First-principles data

oxygen vacancy (V_O) in the vicinity of the SiO2/GaN(1-100) interface, d = 1.5 Å from interface 1 into a-SiO2, local coordination 2 × Si by HISS (remark: one site in one model; the defect moves or rebonds away from this site; the same calculation in HSE06 missed its lab check) → transition level above valence band of GaN (+2/0) 3.13 eV
cadmoselite (cadmium selenide), platinum at an interstitial site, dopant-favourable growth limit, μ_Pt − μ_Pt(elemental) = -0.08 eV by r2SCAN+rVV10 with HSE06 band edges (remark: a lower state may be missing; the defect may not keep this charge in a larger cell; an unsure finite-size correction; not checked against measurements) → formation energy with Fermi level at valence band top (charge +3) 1.35 eV
disilicon dinitride oxide (Cmc21, #36), phosphorus-boron pair (P_Si–B_Si), charge +1, spin 1/2, about C1 symmetry, nucleus: O with 1 B at 1.43 Å and 1 Si at 1.62 Å, 2.47 Å from the atom with the most spin by HSE06 (remark: not fully relaxed) → net p spin on the atom (in its PAW sphere) 0.044 electrons
AlTi2N (P63/mmc, #194), osmium diffusing by the vacancy mechanism, substitutional on the Al site, paired with V_Al by r²SCAN (remark: this method missed its lab check; diffusion in real samples may be far faster) → activation energy of diffusion with equilibrium vacancies (against bulk Al) 4.33 eV